Simulation summary

Calculations on La2MgCoAl [P4/mmm] with r²SCAN yield an absolute value of eQV_zz/h at the magnesium nucleus of 4.19 MHz, a highest NQR transition frequency for Mg of 1.26 MHz, a Vzz at the Co nucleus of -13.4 ×10²¹ V/m², a cobalt electric field gradient (EFG) asymmetry parameter of 0.00, an absolute value of eQV_zz/h at the cobalt nucleus of 136 MHz and a highest NQR transition frequency for Co of 29.1 MHz.
Calculations on BaCu2Sb2 [C2/m] with r²SCAN yield an absolute value of eQV_zz/h at the copper nucleus of 9.11 MHz, a highest NQR transition frequency for Cu of 4.56 MHz, a Vzz at the Sb nucleus of 26.1 ×10²¹ V/m², an antimony electric field gradient (EFG) asymmetry parameter of 0.24, an absolute value of eQV_zz/h at the antimony nucleus of 342 MHz and a highest NQR transition frequency for Sb of 102 MHz.
With r2SCAN+U, we obtain for NaMnP2O7 [P2_1] an absolute value of eQV_zz/h at the manganese nucleus of 36.2 MHz and a highest NQR transition frequency for Mn of 10.8 MHz.
Calculations on TiVCo2 [P4/mmm] with r²SCAN yield an absolute value of eQV_zz/h at the vanadium nucleus of 0.328 MHz, a highest NQR transition frequency for V of 0.070 MHz, a Vzz at the Co nucleus of -0.32 ×10²¹ V/m², a cobalt electric field gradient (EFG) asymmetry parameter of 0.00, an absolute value of eQV_zz/h at the cobalt nucleus of 3.23 MHz and a highest NQR transition frequency for Co of 0.692 MHz.
With r²SCAN, we obtain for MgAl2SiN4 [I-42m] an absolute value of eQV_zz/h at the nitrogen nucleus of 1.03 MHz and a highest NQR transition frequency for N of 0.909 MHz.
Calculations on CuNbO3 [P2_1/c] with r²SCAN yield an absolute value of eQV_zz/h at the niobium nucleus of 38.9 MHz and a highest NQR transition frequency for Nb of 6.07 MHz.
Calculations on ZrTaRh2 [Amm2] with r²SCAN yield an absolute value of eQV_zz/h at the tantalum nucleus of 276 MHz and a highest NQR transition frequency for Ta of 55.4 MHz.
Calculations on RbCrSnCl6 [P312] with r2SCAN+U+rVV10 yield an absolute value of eQV_zz/h at the chlorine nucleus of 19.7 MHz and a highest NQR transition frequency for Cl of 11.0 MHz.
With r²SCAN, we obtain for RbMgSn [C2/m] an absolute value of eQV_zz/h at the magnesium nucleus of 8.60 MHz, a highest NQR transition frequency for Mg of 2.49 MHz, a Vzz at the Sn nucleus of 25.2 ×10²¹ V/m² and a tin electric field gradient (EFG) asymmetry parameter of 0.06.
Calculations on Sc2Ti2CSb2 [I4/mmm] with r²SCAN yield an absolute value of eQV_zz/h at the titanium nucleus of 70.3 MHz, a highest NQR transition frequency for Ti of 15.0 MHz, a Vzz at the C nucleus of 1.11 ×10²¹ V/m², a carbon electric field gradient (EFG) asymmetry parameter of 0.00, a Vzz at the Sb nucleus of -0.65 ×10²¹ V/m² and an antimony electric field gradient (EFG) asymmetry parameter of 0.62.
With r²SCAN, we obtain for SrPd9Ga2 [I41/amd] an absolute value of eQV_zz/h at the gallium nucleus of 21.6 MHz and a highest NQR transition frequency for Ga of 10.8 MHz.
Calculations on La2ThS5 [Pnma] with r²SCAN yield an absolute value of eQV_zz/h at the thorium nucleus of 1029 MHz and a highest NQR transition frequency for Th of 290 MHz.